Calculated properties

DFT-LDA run on Ga4SiGe3O14 (space group R-3m) (remark: doubtful) finished: mh* (harmonic average over directions) = 1.304 m_0
r2SCAN-L run on InSb3STe5 (space group Cm) (remark: doubtful) finished: mh* (harmonic average over directions) = 0.383 m_0